{"compound": "ScHf4TaGe4", "space_group": "#83", "method": "DFT (r2SCAN)", "bulk elastic modulus [GPa]": 143}
{"compound": "ordered YMg0.5Zn1.5", "space_group": "#164", "system": "spin-orbit: if heavy", "method": "DFT (r2SCAN)", "minimum over directions of the phonon-limited resistivity ρ at 300 K (r2SCAN, with SOC correction if any) [μΩ-cm]": 33.23, "resistivity anisotropy ρ_max/ρ_min (r2SCAN, with any spin-orbit correction)": 1.03, "phonon-limited resistivity at 77 K from the Ziman formula (r2SCAN, including any spin-orbit correction) [μΩ-cm]": 6.53, "r2SCAN phonon-limited temperature coefficient of resistivity α at 300 K with any correction for spin-orbit coupling [% per K]": 0.350, "Drude relaxation time at 300 K (r2SCAN, with any spin-orbit correction) [fs]": 6.7, "plasma frequency (r2SCAN, with any SOC correction) [eV]": 4.65}
{"compound": "columbite TiO2", "method": "PBEsol, with HSE06's band energies", "hole DOS effective mass from the HSE06 band structure [mₑ]": 2.08}
{"compound": "Ni2V4O9", "space_group": "Cc", "method": "r²SCAN+U, with HSE06's ε∞", "highest optical phonon frequency for q → 0 including the nonanalytic term [cm⁻¹]": 749, "largest principal refractive index": 2.61}
{"compound": "Ag2CdSiTeS3", "space_group": "#8", "method": "phonons at Γ and the response to a field (r²SCAN)", "static dielectric constant used in AMSET": 9.9, "effective polar phonon energy [meV]": 26}
{"compound": "Si3As4", "space_group": "#215", "method": "hybrid DFT (HSE06)", "highest principal lattice thermal conductivity at 300 K from the Peierls–Boltzmann equation with the HSE06 hybrid functional [W/mK]": 19.18}
{"compound": "SnSe2", "space_group": "#14", "experimental value": "SnSe2 (P-3m1): cohesive energy 3.03 eV per atom (heats of formation); SnSe2 (trigonal, P-3m1): density 6.01 g/cm³", "method": "r²SCAN+rVV10", "crystal density [g/cm3]": 4.60, "decomposition energy (negative if stable) [meV/atom]": 86, "energy of cohesion [eV per atom]": 3.31}
{"compound": "Ni6SiAs (113)", "space_group": "#123", "system": "non-spin-polarized", "method": "DFT (r2SCAN)", "surface energy σ [J m-2]": 1.79}
{"compound": "YBe2B4O8(BO3)", "space_group": "#33", "method": "DFT (r2SCAN)", "bulk elastic modulus [GPa]": 116}
{"compound": "SiS2", "space_group": "#186", "method": "HSE06+D3", "net magnetization [μB per atom]": 0.00}
{"compound": "Nb4SiC3 MAX phase", "method": "anisotropic Eliashberg theory in PBEsol", "superconducting critical temperature Tc (anisotropic Migdal–Eliashberg) [K]": 7.2}
{"compound": "Zn2Sn2As3P", "space_group": "C2", "system": "gap: HSE06, wavelength: 589, thickness: 500", "method": "an independent-particle absorption spectrum (r²SCAN+rVV10, shifted to HSE06's gap)", "computed absorption onset relative to the band gap [eV]": 0.08, "n(589 nm)": 4.14, "double refraction for 589 nm light": 0.120}